At the r2SCAN ΔSCF on r2SCAN+rVV10 geometries level, a surface Hf atom (bonded to 6 O, and to Ru of the adsorbate; 1.9 Å below the adsorbate-free surface's top heavy atom) beside the adsorbed product of the step O-H* + RuCp2 → O-Ru(C5H5)* + CpH on surface-hydroxylated m-HfO<sub>2</sub>(-111) (2.3 OH_t and 2.3 OH_br per nm²) (coverage 0.76 per nm²) (remark: its lab check passed, but had no case like this; the product may have lower forms; less sure for a transition metal in a compound) shows a Hf 4f7/2 chemical shift referenced to the substrate's own Hf 4f7/2 line of -0.33 eV, a Hf 4f7/2 initial-state shift vs. the substrate line of -0.23 eV and a final-state relaxation term in BE(Hf 4f7/2) − BE(substrate Hf 4f7/2) of -0.10 eV. At the PBEsol ΔSCF on r2SCAN+rVV10 geometries level, a Hf atom (in H2HfO2; bonded to 2 O, and to 3 O of the surface) of the adsorbed product of the step O-H* + O-Hf(OH)3* → (O)2Hf(OH)2* + H2O (earlier: HfCl4 binds at O-H and loses Cl as HCl, then H2O replaces the grafted group's Cl with OH, releasing HCl (three times)) on non-crystalline SiO<sub>2</sub> carrying 4.1 OH per nm² of surface (coverage 0.69 per nm²) (remark: not checked against measurements; one small patch, and a learned potential made the glass; the surface is metastable, as it has a lower form; the product may have lower forms; less sure for a transition metal in a compound) shows a shift in Hf 4f7/2 core ionisation energy relative to hafnium attached to 4 Cl in HfCl<sub>4</sub> gas of -1.17 eV.